Computed values

- isolated neutral La–Ir atom pair, lowest electronic state found, head-on collision, vs. center-of-mass energy: scalar-relativistic LDA (remark: not checked against measurements) closest-approach distance at 1000 eV 0.767 Å, closest-approach distance at 3000 eV 0.568 Å
- gaseous NH2F, name: fluoroamine: ωB97X-D3(BJ) Hirshfeld charge on N -0.15 e, Hirshfeld partial charge on each hydrogen atom 0.13 e, Hirshfeld charge on F -0.12 e
- O interstitial in amorphous In-Ga-Zn-O (In:Ga:Zn = 1:2:1), mean of the values at the individual sites: HSE (remark: a learned potential made the glass; not checked against measurements, and a related check on crystals missed; the RPA puts such levels lower in energy) (0/2−) thermodynamic transition level below the conduction band edge 1.14 eV
- amorphous GaZnO_x (Ga/Zn = 1/5), O atom (bonded to 4 Zn; 2.81 Å from the defect) at an O vacancy holding two H (charge +2; as one H on metal and a hydroxyl; the missing O was bonded to 4 Zn; nearest metals Zn at 2.1 Å, Zn at 2.2 Å, Zn at 2.3 Å, Zn at 2.8 Å and Zn at 3.7 Å): HSE06 on r2SCAN geometries (remark: such values missed their lab check; a learned potential made the glass) ¹⁷O NMR quadrupolar coupling parameter C_Q 2.72 MHz
- La/Al co-doped SrTiO$_{3}$ perovskite (1 La replacing Sr and 1 Al replacing Ti per 4 f.u.), lowest arrangement found, (001) film clamped to the lattice of SrMoO3, space group P1, pseudocubic axes a ≤ b: DFT-LDA (remark: the same calculation in r2SCAN+rVV10 missed its lab check; for one orientation of the dopants; the cell is polar, so this may be a frozen ferroelectric's response; r2SCAN+rVV10 missed a lab check of how strain shifts anatase's soft mode; omits the quantum motion that keeps real SrTiO3 non-polar) a-axis soft-mode frequency 87 cm^-1, frequency of the soft mode polarized along b 36 cm^-1, soft-mode frequency along the c axis 139 cm^-1, ratio of the soft-mode dielectric strength to the ionic permittivity along a 0.31, soft-mode fraction of the ionic dielectric constant along b 0.38, c-axis soft-mode contribution normalized to the c-axis ionic dielectric constant 0.17
- zinc-blende InP (space group F-43m), Pb on In's site, charge +1, no free-carrier scattering, 1e20 defects/cm³: PBEsol (partly with r2SCAN force constants) + T-matrix and Boltzmann transport (remark: the same calculation in r2SCAN missed its lab check on dopants that give free carriers; the defect's scattering is probably a little low) phonon thermal conductivity k$_{ph}$ at 300 K for a Casimir length of 20 nm 3.80 W m⁻¹ K⁻¹, phonon thermal conductivity k$_{ph}$ at 300 K for a Casimir length of 100 nm 8.40 W m⁻¹ K⁻¹, phonon thermal conductivity k$_{ph}$ at 300 K for a Casimir length of 1000 nm 15.9 W m⁻¹ K⁻¹
- a-InGaZnO$_{4}$ obtained at a quenching rate of 3 K ps⁻¹, O atom (bonded to 1 In and 2 Ga; 3.58 Å from the defect) at an O vacancy (charge +2; the missing O was bonded to 2 Ga and 2 Zn; nearest metals Ga at 2.1 Å, Zn at 2.2 Å, Zn at 2.3 Å, Ga at 2.3 Å and In at 3.4 Å): LAK on r2SCAN geometries (remark: such values missed their lab check; a learned potential made the glass) ¹⁷O NMR quadrupolar coupling parameter C_Q 4.85 MHz
- a-SiO_x with x = 1.5 (simulation cell: Si$_{44}$O$_{66}$), reaction Si-O + H2O → Si-OH + H-O of one molecule with one Si-O bond, at one 1.65 Å bond picked for a low transition state, with the attacked Si bonded to 3 O and 1 Si, and the leaving O to 2 Si at an angle of 121° to the bond, in the product: r2SCAN+rVV10 (remark: the glass is a bond-switching model) Bader atomic charge Q of the attacked silicon centre 2.13 e, partial charge (Bader) on the leaving O -1.49 e, Bader charge on the O atom of the molecule -1.48 e, net Bader charge on the transferring H 0.67 e
- gaseous Ta(NtBu)F, name: (tert-butylimido)fluorotantalum: ωB97M-V//ωB97X-D3(BJ) (remark: spin-contaminated) spin degeneracy of the electronic ground state 1
- SiClCH3(a) → CH3(a) + SiCl(a) on the ruthenium (0001) surface: RPBE//rev-vdW-DF2 (remark: not checked against measurements) energy change of the surface reaction, each species adsorbed on its own 0.03 eV
- polar orthorhombic (Pca21) Hf0.5Zr0.5O2 with Al on 6.25% of the cation sites, Ce on 3.12% of the cation sites and compensating vacancies on 1.56% of the O sites, stress-free, one quasi-random Zr15Hf14Al2CeO63 cell, lowest unconstrained path found for polarization reversal in 32 formula units: r2SCAN+rVV10 V‡ per cation site 33.57 Å3, theoretical VBM–CBM gap (at the transition state) 2.20 eV
- Cl-substituted α-quartz SiO$_{2}$(0001) (2.8 O nm⁻² removed from the clean siloxane surface, 2 Cl added per O removed), removal of one surface atom as SiCl4(g), A = 1.44 nm² per surface cell: r2SCAN+rVV10 (remark: not checked against measurements; a rebuilt layer, which a real surface needn't reach; an upper bound) E$_{removal}$ (easiest site found, any ligands from the surface) 0.93 eV
- layered hexagonal (held flat) AlN with Gd on 8.33% of the cation sites, clamped to the wurtzite phase's (0001) plane at +2% biaxial strain, one quasi-random Al44Gd4N48 cell: HSE06 on r2SCAN+rVV10 geometries (remark: not checked against measurements; 4f levels left out) valence band maximum relative to that of the wurtzite film, aligned at the anions 1.17 eV, CBM relative to the wurtzite film's CBM (anion-aligned) 0.09 eV
- wurtzite AlN with Sc on 8.33% of the cation sites, (0001) film at +3% biaxial strain, one quasi-random Al44Sc4N48 cell: DFT-LDA (remark: not checked against measurements) static relative permittivity ε$_{r}$ normal to c at constant strain 9.02, clamped static relative permittivity along the c axis 11.67
- AlMe3 adsorbed on Si(100)-(2×1), with one OH and one H on each dimer, and every OH on the same side of the row, coverage 0.85 per nm², reacted: split into AlC2H7O (with OH from the surface, on O) and CH3 (on Si), 1 Al-C bond opened: HSE06-D3//r2SCAN+rVV10 (remark: not checked against measurements; counts from the monomer, though the vapour can be largely dimers; other products may be lower) ΔE$_{ads}$, reactive, from the gas phase (exothermic < 0) -1.95 eV
- C6H6 adsorbed on Si-terminated Mo3Si(110): detailed balance with unit sticking on optB88-vdW//rev-vdW-DF2 (remark: the same calculation in rev-vdW-DF2 missed its lab check on binding energies) log10 of the rate constant for desorption in s⁻¹ at 200 °C 9.2, log10 of the rate constant for desorption in s⁻¹ at 300 °C 10.2, log10 of the rate constant for desorption in s⁻¹ at 400 °C 10.8